Calculated properties

trigonal Pd$_{2}$Ge (P31m), Ti$_{\mathrm{Pd}}$ center (11-fold site), 1 out of 18; DFT-r2SCAN; substitution energy 0.06 eV
trigonal FeC$_{6}$Sn$_{2}$N$_{6}$ (P$\bar{3}$), 2D form, layer number N = 1; HSE06+D3; electron affinity 1.33 eV
rhombohedral CuGePS (11$\bar{2}$0) surface (R3m), 3.7 Å slab; r2SCAN+rVV10+SOC; ionization potential 5.53 eV
orthorhombic LiCe$_{2}$O$_{3}$H (100) surface (Immm), 6.9 Å slab; DFT-PBEsol; surface energy 1.10 J/m²
rhombohedral ScCd$_{3}$InO$_{6}$ (R3m), V$_{\mathrm{Sc}}^{0}$ center, periodic cell with 44 atoms; DFT-r2SCAN; net spin moment of the cell 3 μB; largest spin moment on one atom 0.312 μB
cubic LiNbRhIn (F$\bar{4}$3m); DFT-r2SCAN; bulk modulus 149 GPa
tetragonal TaNb$_{2}$MoCo$_{12}$ (I4mm), V$_{\mathrm{Nb}}^{0}$ center (site 2 of 2), 32-atom cell, chemical potentials of the pure elements; MACE-MPA-0 (machine-learned potential); formation energy 3.32 eV
trigonal Hf$_{3}$NbS$_{8}$ (P$\bar{3}$m1), V$_{\mathrm{S}}^{0}$ center (site 2 of 4), 36-atom cell, chemical potentials of the pure elements; PET-OMAD-S (machine-learned potential) (remark: doubtful: it includes the strain energy of another functional's geometry); formation energy 1.66 eV
rhombohedral KCrSeTe (R3m); r2SCANh; calculated widest gap near the Fermi level 1.200 eV; calculated gap between filled and empty levels 1.200 eV; largest spin moment on one atom 3.317 μB
TaRhP (Pnma); TASK; density of states within about 0.4 eV of the Fermi level 0.504 states/eV per atom
tetragonal HfTaV$_{2}$Ge$_{2}$ (P4mm); DFT (LDA); density of states within about 0.4 eV of the Fermi level 0.505 states/eV per atom
monoclinic SrV$_{2}$O$_{6}$ (110) surface (C2/m), 10.0 Å slab; DFT (LDA) (remark: doubtful: this method may have relaxed the cell to another structure than the given one); surface energy 0.70 J/m²
monoclinic CaP$_{2}$N$_{4}$ (Cc), V$_{\mathrm{Ca}}^{0}$ center, periodic cell with 28 atoms; DD-RSH-CAM (remark: doubtful: the moment doesn't fit the electron count, so bands are partly filled on this k-mesh); calculated widest gap near the Fermi level 4.364 eV; calculated gap between filled and empty levels 0.000 eV; net spin moment of the cell 1 μB; largest spin moment on one atom 0.342 μB
rhombohedral YRh$_{2}$PdGa$_{4}$ (R$\bar{3}$m); PET-MAD-S 1.6 (machine-learned potential); formation energy -0.72 eV per atom
tetragonal Sr$_{8}$Pd$_{5}$Au (I$\bar{4}$), K$_{\mathrm{Sr}}$ center (next to 1 Au and 2 Pd), 1 out of 16; DFT-r2SCAN; lattice constant a 9.435 Å; lattice constant c 9.390 Å; mean distance from the doped site to its 3 nearest neighbours 3.203 Å; change in volume per atom 0.081 %
rhombohedral Te$_{2}$As$_{2}$S (R$\bar{3}$m), 2D form, 2-layer slab; MS-PBEl; calculated band gap 0.83 eV
orthorhombic BaSrAu$_{4}$Al$_{2}$Sn$_{2}$ (Imma); DFT-r2SCAN; formation energy -0.66 eV per atom
YAuCuSi$_{2}$, (100)-oriented film, about 10 Å thick, with palladium in place of the outermost gold; DFT-r2SCAN; calculated band gap 0.00 eV
MgZnSe2 (Pmn21), (100) surface, 10.2 Å film; DFT-r2SCAN; electron affinity 3.35 eV
orthorhombic TiNiP (Pnma), Al$_{\mathrm{Ni}}$ center, 1 out of 8; DFT-r2SCAN; lattice constant a 6.050 Å; lattice constant b 3.532 Å; lattice constant c 7.021 Å; mean distance from the doped site to its 4 nearest neighbours 2.377 Å; change in volume per atom 1.571 %
monoclinic HfZr$_{2}$NbN$_{4}$ (P2/m), C$_{\mathrm{N}}$ center (next to 2 Hf, 1 Nb and 3 Zr), 1 out of 16; SevenNet-0 (machine-learned potential); substitution energy 1.17 eV
monoclinic Hf$_{2}$TaSe$_{4}$Te$_{2}$ (C2/m), 2D form, layer number N = 1; HSE06+D3(BJ) (remark: doubtful); work function 4.79 eV
cubic MnAuCuAl (F$\bar{4}$3m); DFT-r2SCAN (remark: doubtful); density of states within about 0.4 eV of the Fermi level 0.279 states/eV per atom; spin polarisation near the Fermi level -19.29 %
Ti3AgAl4 (P2/m); DFT-HSE06; bulk modulus 115 GPa